Ba2H2AtCl (P4mm) / optB88-vdW / mean atomic volume 28.1 Å3/atom
CsO8W2Y (P-3m1) / BLYP / mean atomic volume 24.0 Å3/atom